Ge9Si (R3m), In substituting for Ge (site 4 of 9), 1 in 36
functional: LDA
substitution energy: 0.80 eV

palladium platinum aluminum germanide (Pd₃PtAl₃Ge) (R3)
functional: MACE-MPA-0 (machine-learned potential)
shear modulus (Hill average): 55.26 GPa
Young's modulus (Hill average): 146.5 GPa
elastic constant C11: 207.5 GPa
elastic constant C12: 98.83 GPa
elastic constant C13: 103.4 GPa
elastic constant C33: 238.0 GPa

ordered Sn₀.₅Ge₀.₅O₂ (P2/c), (001) surface plane, 10.1 Å film
functional: PBE
ionization energy: 7.37 eV

gamma-Fe2SiO4 (Fd-3m), B substituting for Si, 1 in 4
functional: LDA
lattice constant a: 7.986 Å
mean distance from the doped site to its 4 nearest neighbours: 1.491 Å
change in volume per atom: -3.476 %

Ta2C, (10-10) film, about 8 Å thick, with W for the outermost Ta
functional: PBEsol
density of states within about 0.2 eV of the Fermi level: 0.646 states/eV per atom

LiC (Immm), Ga substituting for C, under -1.5% of biaxial strain in the (100) plane, 1 in 16
functional: PBEsol
remark: doubtful: the moment doesn't fit the electron count, so bands are partly filled on this k-mesh
net spin moment of the cell: 0.778 μB
largest spin moment on one atom: 0.072 μB

calcium silver silicide (Ca₂AgSi), thin film exposing the (010) face, about 8 Å thick (on the ordered crystal's own axes), with Hg for the outermost Ag
functional: PBE+rVV10L
density of states within about 0.2 eV of the Fermi level: 0.640 states/eV per atom

MoW₃Se₆Te₂ (P3m1)
functional: PBE+D3(BJ)
lattice constant a: 3.334 Å
lattice constant c: 26.04 Å

Ga2SeS (P-3m1), sheet, 1 layer
functional: PBE+D3(BJ)
remark: doubtful
electron affinity: 3.97 eV

Cd₂As₃I (C2/c), (001) surface plane, 15.6 Å film
functional: PBEsol
surface energy: 0.58 J/m²

silver (Fm-3m), (001) surface plane, 18.2 Å film
functional: PET-OMAD-S (machine-learned potential)
surface energy: 1.16 J/m²
experiment: Ag (Fm-3m): mean surface energy 1.1 J/m² (at the melting point)

SbAs₇ (Pm), point defect Si_{As} (site 7 of 7), 1 in 28
functional: PBE+D3(BJ)
substitution energy: 0.21 eV

ZnCd₃S₂Te₂ (Cmm2), point defect Au_{Zn}, 1 in 4
functional: r2SCAN
lattice constant a: 8.598 Å
lattice constant b: 8.665 Å
lattice constant c: 6.116 Å
mean distance from the doped site to its 4 nearest neighbours: 2.631 Å
change in volume per atom: 0.421 %

niobium molybdenum nitride (NbMoN₂) (P6₃/mmc), point defect C_{N}, 1 in 16
functional: PBE
lattice constant a: 2.895 Å
lattice constant c: 11.56 Å
mean distance from the doped site to its 6 nearest neighbours: 2.206 Å
change in volume per atom: 0.249 %

intermetallic LuCu₄Al₈ (Immm), point defect Lu_{Cu}⁰, 26-atom cell, from the pure elements
functional: r2SCAN
remark: doubtful: it includes the strain energy of another functional's geometry
formation energy: 2.20 eV

B₄P₃N, nanosheet
functional: LDA
electron affinity: 4.10 eV

HfTiCN (R3m), (11-20) surface plane, 6.3 Å film
functional: PET-OMAD-S (machine-learned potential)
surface energy: 3.26 J/m²

PtSn₂S₃Se₃, point defect S_{Sn}⁰ (next to 3 S and 3 Se) in a sheet, 27-atom cell
functional: HSE06@PBE
remark: doubtful
electron affinity: 4.41 eV

ordered Hf₀.₅Ti₀.₅Si (Pmc2₁), (010) surface plane, 10.2 Å film
functional: r2SCAN
density of states within about 0.2 eV of the Fermi level: 0.627 states/eV per atom

intermetallic Zr₂Ir (I4/mcm), (101) surface plane, 4.3 Å film
functional: LDA
density of states within about 0.2 eV of the Fermi level: 1.225 states/eV per atom

HfZr (C2/m)
functional: PET-OMAD-S (machine-learned potential)
energy of mixing from Hf and Zr in the P63/mmc structure: -0.909 meV/atom

Zn₃Be₃S₄Se₂ (Cm), (010) surface plane, 11.2 Å film
functional: PBE
surface energy: 0.39 J/m²

zirconium tin sulfide (ZrSn₄S₁₀) (P-3m1), point defect V_{S}⁰ (site 3 of 5), 45-atom cell
functional: PBE+D3(BJ)
calculated widest gap near the Fermi level: 0.671 eV
calculated gap between filled and empty levels: 0.671 eV

intermetallic Pd₃Ag (I4/mmm), (100) surface plane, 5.8 Å film
functional: r2SCAN
surface energy: 1.55 J/m²